Computed values

formula	system	method	distance from the Br atom to its nearest neighbour, Si (charge +2) [Å]	displacement of the Br atom from the lattice site (charge +2) [Å]	distance from the Br atom to its nearest neighbour, Si (charge 0) [Å]	displacement of the Br atom from the lattice site (charge 0) [Å]	distance from the Br atom to its nearest neighbour, Si (charge -1) [Å]	displacement of the Br atom from the lattice site (charge -1) [Å]
alpha-Si3N4	bromine at the nitrogen position, at the 6c position, 3 × Si at ⟨d⟩ = 1.73 Å	r2SCAN	2.21	0.53	2.40	1.90	2.42	2.17